{"formula": "Pb3ZrTi2O9", "sg": "Cm", "case": "mobile electrons", "xc": "r2SCAN + spin-orbit coupling", "highest power factor normalised by the relaxation time at 300 K [×10¹⁰ W/(m K² s)]": 13, "highest power factor normalised by the relaxation time at 600 K [×10¹⁰ W/(m K² s)]": 23, "highest power factor normalised by the relaxation time at 900 K [×10¹⁰ W/(m K² s)]": 31}
{"formula": "NaSH", "sg": "P2_1/m", "case": "mobile electrons", "xc": "HSE06 + spin-orbit coupling", "(S²σ/τ)_max at T = 300 K subject to abs(S) ≥ 100 μV/K [×10¹⁰ W/(m K² s)]": 2.5, "(S²σ/τ)_max at T = 600 K subject to abs(S) ≥ 100 μV/K [×10¹⁰ W/(m K² s)]": 7.1, "(S²σ/τ)_max at T = 900 K subject to abs(S) ≥ 100 μV/K [×10¹⁰ W/(m K² s)]": 18}
{"formula": "gray Se", "case": "mobile electrons", "xc": "r2SCAN + spin-orbit coupling", "remark": "The undoped crystal's own electrons and holes change the coefficient by 10 μV/K or more up to 10¹⁸ per cm³ at 900 K, and the second set's often at heavier doping and lower temperature too. Those values hang on the gap, and on giving electrons and holes the same relaxation time. r2SCAN usually makes a gap too narrow. HSE06 gives these bands a gap of 1.54 eV", "(S²σ/τ)_max at T = 300 K subject to abs(S) ≥ 100 μV/K [×10¹⁰ W/(m K² s)]": 4.0, "(S²σ/τ)_max at T = 600 K subject to abs(S) ≥ 100 μV/K [×10¹⁰ W/(m K² s)]": 28}
{"formula": "Cs2AgNbS4", "sg": "Fddd", "case": "mobile electrons", "xc": "r2SCAN + spin-orbit coupling", "highest power factor normalised by the relaxation time at 300 K [×10¹⁰ W/(m K² s)]": 8.8, "highest power factor normalised by the relaxation time at 600 K [×10¹⁰ W/(m K² s)]": 13, "highest power factor normalised by the relaxation time at 900 K [×10¹⁰ W/(m K² s)]": 14}
{"formula": "CaNbO4", "sg": "P-1", "case": "mobile electrons", "xc": "r2SCAN + spin-orbit coupling", "highest power factor normalised by the relaxation time at 300 K [×10¹⁰ W/(m K² s)]": 11, "highest power factor normalised by the relaxation time at 600 K [×10¹⁰ W/(m K² s)]": 15, "highest power factor normalised by the relaxation time at 900 K [×10¹⁰ W/(m K² s)]": 16}
{"formula": "Y3AuO6", "sg": "P-1", "case": "holes", "xc": "HSE06 + spin-orbit coupling", "highest power factor normalised by the relaxation time at 300 K [×10¹⁰ W/(m K² s)]": 12, "highest power factor normalised by the relaxation time at 600 K [×10¹⁰ W/(m K² s)]": 23, "highest power factor normalised by the relaxation time at 900 K [×10¹⁰ W/(m K² s)]": 25}
{"formula": "Ga3AlSb4", "sg": "P-43m", "case": "electrons", "xc": "r2SCAN + spin-orbit coupling", "remark": "The undoped crystal's own electrons and holes change the coefficient by 10 μV/K or more up to 10¹⁸ per cm³ at 600 K and up to 10¹⁹ at 900 K, and the second set's often at heavier doping and lower temperature too. Those values hang on the gap, and on giving electrons and holes the same relaxation time. r2SCAN usually makes a gap too narrow. HSE06 gives these bands a gap of 0.83 eV", "highest power factor normalised by the relaxation time at 300 K [×10¹⁰ W/(m K² s)]": 12, "highest power factor normalised by the relaxation time at 600 K [×10¹⁰ W/(m K² s)]": 42, "highest power factor normalised by the relaxation time at 900 K [×10¹⁰ W/(m K² s)]": 83}
{"formula": "gunningite (ZnSO4·H2O)", "case": "hole carriers", "xc": "r2SCAN + spin-orbit coupling", "highest power factor normalised by the relaxation time at 300 K [×10¹⁰ W/(m K² s)]": 8.8, "highest power factor normalised by the relaxation time at 600 K [×10¹⁰ W/(m K² s)]": 17, "highest power factor normalised by the relaxation time at 900 K [×10¹⁰ W/(m K² s)]": 20}